Computed values

Within r2SCAN with spin–orbit coupling, Co2Rh9Pt in P4/mmm is found to have a Co orbital moment for magnetization along the c axis of 0.069 Bohr magnetons and a Co orbital magnetic moment (spin quantization axis along a) of 0.073 Bohr magnetons.